Computed values

When an O atom (bonded to 1 In and 2 Ga; 3.73 Å from the defect) at an O vacancy (charge +2; the missing O was bonded to 1 In and 2 Ga; nearest metals In at 2.2 Å, Ga at 2.4 Å, Ga at 3.2 Å, In at 3.7 Å and Ga at 3.8 Å) in a-In–Ga–Zn–O with cation ratio In:Ga:Zn = 3:2:1 is calculated with HSE06 on r2SCAN geometries (remark: such values missed their lab check; a learned potential made the glass), the ¹⁷O quadrupolar coupling constant C_Q is 6.02 MHz. We ran LAK on r2SCAN geometries on an O atom (bonded to 3 Ga; 2.72 Å from the defect) at an O vacancy holding two H (charge +2; as one H on metal and a hydroxyl; the missing O was bonded to 2 Ga and 1 Zn; nearest metals Ga at 1.9 Å, Ga at 2.2 Å, Zn at 2.6 Å, Ga at 3.0 Å and Ga at 3.6 Å) in a-In–Ga–Zn–O with cation ratio In:Ga:Zn = 1:4:1 (remark: such values missed their lab check; a learned potential made the glass) and found that its ¹⁷O quadrupolar coupling constant C_Q is 5.59 MHz.